Computed values

According to RPBE on r²SCAN geometries, the recoil ejection of HfF4 from the surface of (-111) surface of monoclinic HfO2, originally clean, then F-substituted (O replaced by 2 F, 5.3 per nm²) (kick along the outward normal to the group HfF4 as a whole with ligands that it shared with its neighbours, which has 3 Hf-O, 1 Hf-F and 4 F-Hf bonds to the surface and whose Hf lies 1.86 Å below the highest atom, 1.31 nm² cell at 0 K) (remark: not checked against measurements) has a frozen-atom removal energy (to take neutral HfF4 far away with every atom frozen) of 12.44 eV.